First-principles data

When interstitial C in 2H-WS2 (space group P63/mmc) (in the growth that favours it most, with chemical potentials relative to the elements of 0 eV for C) is calculated with r²SCAN+rVV10 with HSE06 band edges (remark: a lower state may be missing; not checked against measurements), the formation energy E_f of the defect with charge 0 for a Fermi level at the top of the valence band is 3.77 eV, the formation energy E_f of the defect with charge -1 for a Fermi level at the top of the valence band is 4.41 eV, the formation energy E_f of the defect with charge -2 for a Fermi level at the top of the valence band is 5.59 eV and the defect formation energy with EF halfway between the VBM and CBM is 3.62 eV.

When a Mo interstitial in In3AlAs4 (space group #215) (chemically ordered alloy, growth conditions giving the lowest formation energy, Δμ(Mo) = -0.12 eV with respect to elemental Mo) is calculated with r²SCAN+rVV10 with HSE06 band edges (remark: a lower state may be missing; not checked against measurements), the formation energy E_f of the defect with charge +2 for a Fermi level at the top of the valence band is 2.45 eV, the formation energy E_f of the defect with charge +1 for a Fermi level at the top of the valence band is 2.98 eV and the defect formation energy with EF halfway between the VBM and CBM is 3.49 eV.

When a S-on-F substitution in alpha-aluminum trifluoride (growth conditions chosen to minimise the dopant's formation energy, chemical potentials of 0 eV (S) and -4.13 eV (F) referenced to the elements) is calculated with r²SCAN with HSE06 band edges (remark: an unsure finite-size correction; not checked against measurements), the formation energy E_f of the defect with charge +5 for a Fermi level at the top of the valence band is -8.25 eV, the formation energy E_f of the defect with charge +4 for a Fermi level at the top of the valence band is -7.46 eV and the formation energy E_f of the defect with charge +2 for a Fermi level at the top of the valence band is -3.07 eV.

We ran r²SCAN with HSE06 band edges on B on N's site in alpha-Si3N4 (space group P31c) (on the 2a site with 3 Si neighbours at a mean 1.73 Å, in the growth that favours it most, with chemical potentials relative to the elements of -0.52 eV for B and -2.23 eV for N) (remark: not checked against measurements) and found that its formation energy E_f of the defect with charge +2 for a Fermi level at the top of the valence band is 1.51 eV, its formation energy E_f of the defect with charge +1 for a Fermi level at the top of the valence band is 1.64 eV, its formation energy E_f of the defect with charge 0 for a Fermi level at the top of the valence band is 2.39 eV, its formation energy E_f of the defect with charge -1 for a Fermi level at the top of the valence band is 6.31 eV, its formation energy E_f of the defect with charge -2 for a Fermi level at the top of the valence band is 11.35 eV and its defect formation energy with EF halfway between the VBM and CBM is 2.39 eV.

We ran r²SCAN with HSE06 band edges on a C-on-Ge substitution in zinc-blende GeSi (space group #216) (growth conditions chosen to minimise the dopant's formation energy, chemical potentials of -0.59 eV (C) and 0 eV (Ge) referenced to the elements) (remark: not converged with the cell's size; not checked against measurements) and found that its formation energy E_f of the defect with charge -1 for a Fermi level at the top of the valence band is 3.54 eV.

When a K-on-C substitution in 4H-carborundum (Wyckoff 2b site with 4 Si neighbours, mean distance 1.88 Å, under the most favourable growth conditions, Δμ_K = -0.28 eV and Δμ_C = -0.59 eV relative to the elemental phases) is calculated with r²SCAN with HSE06 band edges (remark: a lower state may be missing; not converged with the cell's size; an unsure finite-size correction; not checked against measurements), the formation energy E_f of the defect with charge +4 for a Fermi level at the top of the valence band is 6.11 eV and the formation energy E_f of the defect with charge +3 for a Fermi level at the top of the valence band is 7.14 eV.

We ran r²SCAN with HSE06 band edges on vanadium (V, which isn't a vacancy) on Al's site in wurtzite AlN (space group P63mc) (in the growth that favours it most, with chemical potentials relative to the elements of -0.57 eV for V and -1.12 eV for Al) (remark: not checked against measurements) and found that its formation energy E_f of the defect with charge +2 for a Fermi level at the top of the valence band is -2.84 eV, its formation energy E_f of the defect with charge +1 for a Fermi level at the top of the valence band is -1.08 eV, its formation energy E_f of the defect with charge 0 for a Fermi level at the top of the valence band is 1.53 eV, its formation energy E_f of the defect with charge -1 for a Fermi level at the top of the valence band is 6.32 eV, its formation energy E_f of the defect with charge -2 for a Fermi level at the top of the valence band is 12.09 eV and its defect formation energy with EF halfway between the VBM and CBM is 1.53 eV.

When an Er-on-B substitution in hexagonal boron nitride (at chemical potentials of 0 eV (Er) and 0 eV (B) with respect to the elemental reference phases) is calculated with r²SCAN+rVV10 with HSE06 band edges + a polaron self-interaction correction (remark: not converged with the cell's size; the guest's 4f shell is frozen; not checked against measurements), the formation energy E_f of the defect with charge +1 for a Fermi level at the top of the valence band is 2.13 eV.